| formula | symmetry | theory | remark | enthalpy of mixing ΔH$_{mix}$ from the R3m end members SrPbSSe and SrPbSTe [meV per atom] |
|---|---|---|---|---|
| Sr$_4$Pb$_4$S$_4$TeSe$_3$ | R3m, no. 160 | AM05 | doubtful: it includes the strain energy of another functional's geometry | 9.162 |